Calculated properties

formula  case  method  remark  result
fluorosilicate glass (SiOF) with 7 atomic percent fluorine (model composition Si$_{36}$F$_8$O$_{68}$)  one Ar atom, bottleneck geometry for a single cell: centre to nearest atom of the empty glass 2.01 Å, ring composition 7 Si and 7 O, shortest guest–glass separation Ar···O 2.72 Å  transition-state theory on r2SCAN+rVV10  not checked against measurements; the glass is a bond-switching model; uncertain by an order of magnitude or more; a real film may be far more permeable  log10 P at 200 °C for that cell (dilute-gas permeability P in mol/(m·s·Pa)) -22.9; log10 P at 400 °C for that cell (dilute-gas permeability P in mol/(m·s·Pa)) -20.3; log10 P at 900 °C for that cell (dilute-gas permeability P in mol/(m·s·Pa)) -17.6
SiO$_2$ (amorphous)  one Ne atom, bottleneck geometry for a single cell: centre to nearest atom of the empty glass 2.62 Å, ring composition 9 Si and 9 O, shortest guest–glass separation Ne···O 2.69 Å  transition-state theory on r2SCAN+rVV10  not checked against measurements; a learned potential made the glass; uncertain by an order of magnitude or more  log10 P at 25 °C for that cell (dilute-gas permeability P in mol/(m·s·Pa)) -12.4; log10 P at 200 °C for that cell (dilute-gas permeability P in mol/(m·s·Pa)) -12.7; log10 P at 400 °C for that cell (dilute-gas permeability P in mol/(m·s·Pa)) -12.8; log10 P at 900 °C for that cell (dilute-gas permeability P in mol/(m·s·Pa)) -12.8
Si$_3$N$_4$ (amorphous)  one He atom  transition-state theory on rev-vdW-DF2 on r2SCAN+rVV10 geometries  not checked against measurements; a learned potential made the glass; uncertain by an order of magnitude or more; a real film may be far more permeable  common logarithm of the infinite-dilution permeability in mol m⁻¹ s⁻¹ Pa⁻¹ at T = 25 °C (median of 5 supercells) -52.5; common logarithm of the infinite-dilution permeability in mol m⁻¹ s⁻¹ Pa⁻¹ at T = 200 °C (median of 5 supercells) -38.1; common logarithm of the infinite-dilution permeability in mol m⁻¹ s⁻¹ Pa⁻¹ at T = 400 °C (median of 5 supercells) -30.8; common logarithm of the infinite-dilution permeability in mol m⁻¹ s⁻¹ Pa⁻¹ at T = 900 °C (median of 5 supercells) -23.5
sp²-bonded amorphous BN  one Kr atom, bottleneck geometry for a single cell: centre to nearest atom of the empty glass 2.07 Å, ring composition 9 B and 9 N, shortest guest–glass separation Kr···N 2.60 Å  transition-state theory on r2SCAN+rVV10  not checked against measurements; the glass is a bond-switching model; bonds of the glass change; uncertain by an order of magnitude or more; a real film may be far more permeable  log10 P at 25 °C for that cell (dilute-gas permeability P in mol/(m·s·Pa)) -49.8; log10 P at 200 °C for that cell (dilute-gas permeability P in mol/(m·s·Pa)) -36.7; log10 P at 400 °C for that cell (dilute-gas permeability P in mol/(m·s·Pa)) -30.0
hydrogenated amorphous silicon carbonitride (SiCN:H) with 39% H (modelled as Si36N22C28H54)  one CO2 molecule  transition-state theory on rev-vdW-DF2 on r2SCAN+rVV10 geometries  not checked against measurements; the glass is a bond-switching model; for the intact gas, which may also react with the glass; uncertain by an order of magnitude or more; a real film may be far more permeable; in some cells the top is approximate, as no saddle converged  common logarithm of the infinite-dilution permeability in mol m⁻¹ s⁻¹ Pa⁻¹ at T = 200 °C (median of 5 supercells) -19.3; common logarithm of the infinite-dilution permeability in mol m⁻¹ s⁻¹ Pa⁻¹ at T = 400 °C (median of 5 supercells) -18.1
hydrogenated amorphous silicon carbide (SiC:H) with 42% H (modelled as Si40C44H60)  one CO2 molecule, at one cell's bottleneck, centred 1.55 Å from the nearest atom of the undisturbed glass, closest contact O to H 1.92 Å  transition-state theory on r2SCAN+rVV10  not checked against measurements; the glass is a bond-switching model; for the intact gas, which may also react with the glass; uncertain by an order of magnitude or more; a real film may be far more permeable  log10 P at 25 °C for that cell (dilute-gas permeability P in mol/(m·s·Pa)) -53.0; log10 P at 200 °C for that cell (dilute-gas permeability P in mol/(m·s·Pa)) -39.3; log10 P at 400 °C for that cell (dilute-gas permeability P in mol/(m·s·Pa)) -32.3
hydrogenated amorphous carbon (a-C:H) with 36% H (modelled as C96H54)  one NH3 molecule, at one cell's bottleneck, in a ring of 27 C atoms, centred 1.45 Å from the nearest atom of the undisturbed glass, closest contact H to H 1.68 Å  transition-state theory on r2SCAN+rVV10  not checked against measurements; the glass is a bond-switching model; may hold only below about 10^4 Pa; for the intact gas, which may also react with the glass; uncertain by an order of magnitude or more; a real film may be far more permeable  log10 P at 25 °C for that cell (dilute-gas permeability P in mol/(m·s·Pa)) -43.0
amorphous Si$_{46}$N$_{32}$C$_{26}$H$_{28}$ (SiCN:H, [H] = 21 at.%)  one Xe atom  transition-state theory on r2SCAN on r2SCAN+rVV10 geometries  not checked against measurements; the glass is a bond-switching model; uncertain by an order of magnitude or more; a real film may be far more permeable; in some cells counted from a lower form of the glass, or the gas only turns or shifts at the saddle  common logarithm of the infinite-dilution permeability in mol m⁻¹ s⁻¹ Pa⁻¹ at T = 25 °C (median of 5 supercells) -97.7; common logarithm of the infinite-dilution permeability in mol m⁻¹ s⁻¹ Pa⁻¹ at T = 200 °C (median of 5 supercells) -67.0; common logarithm of the infinite-dilution permeability in mol m⁻¹ s⁻¹ Pa⁻¹ at T = 400 °C (median of 5 supercells) -51.4
Si$_4$O$_5$N$_2$ (amorphous)  one Kr atom, in the ring of 6 Si, 3 N and 3 O forming one cell's limiting constriction, whose centre lies 1.98 Å from the nearest atom of the undistorted network, shortest contact 2.69 Å for Kr···O  transition-state theory on r2SCAN+rVV10  not checked against measurements; a learned potential made the glass; uncertain by an order of magnitude or more; a real film may be far more permeable  log10 P at 25 °C for that cell (dilute-gas permeability P in mol/(m·s·Pa)) -57.3; log10 P at 200 °C for that cell (dilute-gas permeability P in mol/(m·s·Pa)) -41.4; log10 P at 400 °C for that cell (dilute-gas permeability P in mol/(m·s·Pa)) -33.4; log10 P at 900 °C for that cell (dilute-gas permeability P in mol/(m·s·Pa)) -25.2
HfSiO$_4$ (amorphous)  one H2 molecule  transition-state theory on rev-vdW-DF2 on r2SCAN+rVV10 geometries  not checked against measurements; a learned potential made the glass; uncertain by an order of magnitude or more; a real film may be far more permeable; in some cells the top is approximate, as no saddle converged  common logarithm of the infinite-dilution permeability in mol m⁻¹ s⁻¹ Pa⁻¹ at T = 25 °C (median of 5 supercells) -25.7; common logarithm of the infinite-dilution permeability in mol m⁻¹ s⁻¹ Pa⁻¹ at T = 200 °C (median of 5 supercells) -21.2; common logarithm of the infinite-dilution permeability in mol m⁻¹ s⁻¹ Pa⁻¹ at T = 400 °C (median of 5 supercells) -18.8; common logarithm of the infinite-dilution permeability in mol m⁻¹ s⁻¹ Pa⁻¹ at T = 900 °C (median of 5 supercells) -16.4
borophosphosilicate glass with three B and two P to 14 Si (modelled as Si28B6P4O75)  one H2 molecule, at one cell's bottleneck, in a ring of 7 Si, 1 B, 3 P and 11 O atoms, centred 2.42 Å from the nearest atom of the undisturbed glass, closest contact H to O 2.25 Å  transition-state theory on r2SCAN+rVV10  not checked against measurements; the glass is a bond-switching model; uncertain by an order of magnitude or more; a real film may be far more permeable  log10 P at 25 °C for that cell (dilute-gas permeability P in mol/(m·s·Pa)) -16.4; log10 P at 200 °C for that cell (dilute-gas permeability P in mol/(m·s·Pa)) -15.1; log10 P at 400 °C for that cell (dilute-gas permeability P in mol/(m·s·Pa)) -14.4; log10 P at 900 °C for that cell (dilute-gas permeability P in mol/(m·s·Pa)) -13.6
amorphous silicon oxycarbide with 9% C and no H (modelled as Si42C10O64)  one CO2 molecule, at one cell's bottleneck, centred 2.83 Å from the nearest atom of the undisturbed glass, closest contact C to O 2.84 Å  transition-state theory on r2SCAN+rVV10  not checked against measurements; the glass is a bond-switching model; may hold only below about 10^3 Pa; for the intact gas, which may also react with the glass; one of the path's saddles is unconfirmed, so the barrier may be too low; uncertain by an order of magnitude or more; a real film may be far more permeable  log10 P at 25 °C for that cell (dilute-gas permeability P in mol/(m·s·Pa)) -10.6